First-principles data

PdCoGe (P-62m), Fe substitutional on Co, substituted fraction x = 1/9
functional: DFT-PBEsol
remark: not the ground state
average DOS within approximately ±0.4 eV of the Fermi level: 1.000 states/eV per atom
spin polarization ratio near the Fermi energy: -50.13 %
largest local spin magnetic moment μ_spin: 2.966 Bohr magnetons

BaLaBi (I4/mmm)
functional: DFT-PBEsol
average DOS within approximately ±0.4 eV of the Fermi level: 1.156 states/eV per atom

Mn2Ga5 (P4/mbm), Cr substitutional on Mn, substituted fraction x = 1/12
functional: DFT-PBEsol
average DOS within approximately ±0.4 eV of the Fermi level: 0.446 states/eV per atom
spin polarization ratio near the Fermi energy: -15.24 %
net spin magnetic moment per cell: 24.46 Bohr magnetons
largest local spin magnetic moment μ_spin: 2.281 Bohr magnetons

CoIrPt2Si2 (P-4m2)
functional: DFT-PBEsol
average DOS within approximately ±0.4 eV of the Fermi level: 0.752 states/eV per atom
alloy formation enthalpy from the P4/nmm parent compounds CoPtSi and IrPtSi: -6.678 meV atom⁻¹

ordered Zr0.875Ti0.125N (P4/mmm), neutral Zr vacancy defect (site 1 of 3), cell size N_atoms = 32
functional: hybrid DFT (HSE06)
average DOS within approximately ±0.4 eV of the Fermi level: 0.282 states/eV per atom

GeSi3C3Sn (P1), neutral C vacancy defect (site 1 of 6), cell size N_atoms = 32
functional: DFT (r2SCAN)
average DOS within approximately ±0.4 eV of the Fermi level: 0.144 states/eV per atom

Ti5Te8 (C2/m), neutral Te vacancy (site 1 of 3), 26-atom cell
functional: mBEEF
average DOS within approximately ±0.4 eV of the Fermi level: 0.821 states/eV per atom

lead dioxide (Pnma), Ru substitutional on Pb, substituted fraction x = 1/8
functional: DFT (LDA)
average DOS within approximately ±0.4 eV of the Fermi level: 0.180 states/eV per atom